First-principles data

[DD-r²SCAN] monoclinic hafnium(IV) oxide (P2₁/c), complex of a tungsten substitutional on hafnium and a vacancy on the oxygen sublattice, energetically preferred configuration in each charge state (remark: the supercell may bias an open shell's anisotropy; not checked against measurements): lowest principal value of the elastic dipole (positive if it expands the crystal) (charge +1, Fermi level at the valence band top) = -9.7 eV, middle principal value of the elastic dipole (positive if it expands the crystal) (charge +1, Fermi level at the valence band top) = -8.3 eV, highest principal value of the elastic dipole (positive if it expands the crystal) (charge +1, Fermi level at the valence band top) = -3.0 eV
[DFT-r2SCAN] hafnium zirconate (Pc), complex of a lanthanum substitutional on hafnium and an interstitial hydrogen atom, alloy with ordered site occupancies, energetically preferred defect structure taken separately for each charge (remark: not checked against measurements): lowest principal value of the elastic dipole (positive if it expands the crystal) (charge -2, Fermi level at the valence band top) = 14.8 eV, middle principal value of the elastic dipole (positive if it expands the crystal) (charge -2, Fermi level at the valence band top) = 19.4 eV, highest principal value of the elastic dipole (positive if it expands the crystal) (charge -2, Fermi level at the valence band top) = 32.9 eV
[DFT-r2SCAN] w-aluminium nitride, complex of a magnesium substitutional on aluminum and an oxygen substitutional on nitrogen, energetically preferred configuration in each charge state (remark: not checked against measurements): lowest principal value of the elastic dipole (positive if it expands the crystal) (charge 0) = 2.6 eV, middle principal value of the elastic dipole (positive if it expands the crystal) (charge 0) = 4.4 eV, highest principal value of the elastic dipole (positive if it expands the crystal) (charge 0) = 5.2 eV
[DFT-PBEsol] zinc-blende AlAs (F-43m), interstitial O, in the lowest form on its migration path (remark: a rival form or path lies close; not checked against measurements): lowest principal value of the elastic dipole (positive if it expands the crystal) (charge 0) = 2.2 eV, middle principal value of the elastic dipole (positive if it expands the crystal) (charge 0) = 2.6 eV, highest principal value of the elastic dipole (positive if it expands the crystal) (charge 0) = 11.4 eV
[DD-r²SCAN] CuAu-type InGaAs₂, complex of a silicon substitutional on indium and an interstitial hydrogen atom, alloy with ordered site occupancies, energetically preferred defect structure taken separately for each charge (remark: the pair may not be bound; not checked against measurements): lowest principal value of the elastic dipole (positive if it expands the crystal) (charge +2, Fermi level at the valence band top) = -3.9 eV, middle principal value of the elastic dipole (positive if it expands the crystal) (charge +2, Fermi level at the valence band top) = 1.6 eV, highest principal value of the elastic dipole (positive if it expands the crystal) (charge +2, Fermi level at the valence band top) = 6.0 eV
[DD-r²SCAN] 4H-carborundum (P6₃mc), selenium substitutional on carbon, energetically preferred configuration in each charge state (remark: not checked against measurements): lowest principal value of the elastic dipole (positive if it expands the crystal) (charge +2, Fermi level at the valence band top) = 12.8 eV, middle principal value of the elastic dipole (positive if it expands the crystal) (charge +2, Fermi level at the valence band top) = 22.3 eV, highest principal value of the elastic dipole (positive if it expands the crystal) (charge +2, Fermi level at the valence band top) = 22.3 eV
[DD-r²SCAN] β-trisilicon tetranitride, complex of a carbon substitutional on silicon and an oxygen substitutional on nitrogen, energetically preferred configuration in each charge state (remark: the supercell may bias an open shell's anisotropy; not checked against measurements): lowest principal value of the elastic dipole (positive if it expands the crystal) (charge 0) = -19.1 eV, middle principal value of the elastic dipole (positive if it expands the crystal) (charge 0) = -12.7 eV, highest principal value of the elastic dipole (positive if it expands the crystal) (charge 0) = 3.1 eV
[DD-r²SCAN] β-gallium sesquioxide, complex of a germanium substitutional on gallium and an interstitial hydrogen atom, energetically preferred configuration in each charge state (remark: the pair may not be bound; not checked against measurements): lowest principal value of the elastic dipole (positive if it expands the crystal) (charge +2, Fermi level at the valence band top) = -0.5 eV, middle principal value of the elastic dipole (positive if it expands the crystal) (charge +2, Fermi level at the valence band top) = 2.1 eV, highest principal value of the elastic dipole (positive if it expands the crystal) (charge +2, Fermi level at the valence band top) = 4.9 eV
[DFT-r2SCAN] wurtzite zinc monoxide (P6₃mc), germanium substitutional on zinc, energetically preferred configuration in each charge state (remark: not checked against measurements): lowest principal value of the elastic dipole (positive if it expands the crystal) (charge +2, Fermi level at the valence band top) = 4.8 eV, middle principal value of the elastic dipole (positive if it expands the crystal) (charge +2, Fermi level at the valence band top) = 6.8 eV, highest principal value of the elastic dipole (positive if it expands the crystal) (charge +2, Fermi level at the valence band top) = 6.8 eV
[DFT-r2SCAN] hexagonal gallium mononitride, complex of a silicon substitutional on gallium and an interstitial fluorine atom, energetically preferred configuration in each charge state (remark: not checked against measurements): lowest principal value of the elastic dipole (positive if it expands the crystal) (charge 0) = 1.8 eV, middle principal value of the elastic dipole (positive if it expands the crystal) (charge 0) = 3.3 eV, highest principal value of the elastic dipole (positive if it expands the crystal) (charge 0) = 3.7 eV
[DFT-PBEsol] cubic gallium monoarsenide, interstitial phosphorus atom, at the lowest point of the migration energy curve (remark: a rival form or path lies close; the same calculation in r2SCAN missed its lab check): lowest principal value of the elastic dipole (positive if it expands the crystal) (charge +1, Fermi level at the valence band top) = 6.2 eV, middle principal value of the elastic dipole (positive if it expands the crystal) (charge +1, Fermi level at the valence band top) = 8.6 eV, highest principal value of the elastic dipole (positive if it expands the crystal) (charge +1, Fermi level at the valence band top) = 17.6 eV
[DFT-r2SCAN] zircon-type hafnium(IV) silicate, vacancy on the oxygen sublattice, energetically preferred configuration in each charge state (remark: the spin is unsure; not checked against measurements): lowest principal value of the elastic dipole (positive if it expands the crystal) (charge -2, Fermi level at the valence band top) = -1.7 eV, middle principal value of the elastic dipole (positive if it expands the crystal) (charge -2, Fermi level at the valence band top) = 1.5 eV, highest principal value of the elastic dipole (positive if it expands the crystal) (charge -2, Fermi level at the valence band top) = 7.5 eV
[RPBE] MnP-type nickel monosilicide (Pnma), complex of a phosphorus substitutional on silicon and a vacancy on the silicon sublattice, at the lowest point of the migration energy curve (remark: a rival form or path lies close; not checked against measurements): lowest principal value of the elastic dipole (positive if it expands the crystal) = -8.4 eV, middle principal value of the elastic dipole (positive if it expands the crystal) = -5.6 eV, highest principal value of the elastic dipole (positive if it expands the crystal) = -1.9 eV
[DFT-PBEsol] cubic diamond (carbon), interstitial arsenic atom, at the lowest point of the migration energy curve (remark: the same calculation in r2SCAN missed its lab check): lowest principal value of the elastic dipole (positive if it expands the crystal) (charge +1, Fermi level at the valence band top) = 41.0 eV, middle principal value of the elastic dipole (positive if it expands the crystal) (charge +1, Fermi level at the valence band top) = 47.3 eV, highest principal value of the elastic dipole (positive if it expands the crystal) (charge +1, Fermi level at the valence band top) = 89.2 eV
[DD-r²SCAN] baddeleyite (zirconium(IV) oxide), selenium substitutional on oxygen, energetically preferred configuration in each charge state (remark: the supercell may bias an open shell's anisotropy; not checked against measurements): lowest principal value of the elastic dipole (positive if it expands the crystal) (charge -1, Fermi level at the valence band top) = 2.3 eV, middle principal value of the elastic dipole (positive if it expands the crystal) (charge -1, Fermi level at the valence band top) = 14.1 eV, highest principal value of the elastic dipole (positive if it expands the crystal) (charge -1, Fermi level at the valence band top) = 27.3 eV
[HSEsol] bixbyite diindium trioxide, complex of a magnesium substitutional on indium and a vacancy on the oxygen sublattice, energetically preferred configuration in each charge state (remark: the supercell may bias an open shell's anisotropy; not checked against measurements): lowest principal value of the elastic dipole (positive if it expands the crystal) (charge +2, Fermi level at the valence band top) = -6.0 eV, middle principal value of the elastic dipole (positive if it expands the crystal) (charge +2, Fermi level at the valence band top) = -0.6 eV, highest principal value of the elastic dipole (positive if it expands the crystal) (charge +2, Fermi level at the valence band top) = 2.2 eV